vacancy of S in free-standing monolayer MoS2 (2H) under 2% biaxial compression by HSE06 => stable defect charge q (EF = midgap) 0.00 e, highest stable charge state 0.00 e, minimum stable charge state -1 e
substitutional Hf on the Mo site in freestanding 2H-MoTe2 monolayer by dielectric-dependent range-separated hybrid r2SCAN => stable defect charge q (EF = midgap) -1 e, highest stable charge state 1 e, minimum stable charge state -2 e
substitutional Re on the W site in freestanding 2H-WSe2 monolayer by HSE06 => stable defect charge q (EF = midgap) 1 e, highest stable charge state 1 e, minimum stable charge state -1 e
O on B's site beside Cl on N's site in free-standing monolayer h-BN by rev-vdW-DF2 => stable defect charge q (EF = midgap) 0.00 e
substitutional defect Zn_Sn in an unsupported 1T-SnS2 sheet one monolayer thick by HSE06 (remark: a further charge may be stable) => stable defect charge q (EF = midgap) 0.00 e, highest stable charge state 2 e, minimum stable charge state -2 e
(Nb_WV_S) pair in suspended monolayer 2H-WS2 by r2SCAN+rVV10 => stable defect charge q (EF = midgap) -1 e
substitutional defect Ti_Zr in an unsupported 1T-ZrSe2 sheet one monolayer thick by HSE06 => stable defect charge q (EF = midgap) 0.00 e, highest stable charge state 0.00 e, minimum stable charge state -1 e
an adatom of Ni on free-standing monolayer phosphorene by HSE06 => stable defect charge q (EF = midgap) 0.00 e, highest stable charge state 1 e, minimum stable charge state 0.00 e
substitutional defect Ag_Pt in an unsupported 1T-PtS2 sheet one monolayer thick by r2SCAN+rVV10 => stable defect charge q (EF = midgap) 0.00 e
substrate-free 1L 2H-MoSe2 with one Si adatom by dielectric-dependent range-separated hybrid r2SCAN => stable defect charge q (EF = midgap) 0.00 e, highest stable charge state 2 e, minimum stable charge state 0.00 e
P on Te's site in free-standing monolayer 2H-WTe2 by rev-vdW-DF2 => stable defect charge q (EF = midgap) -1 e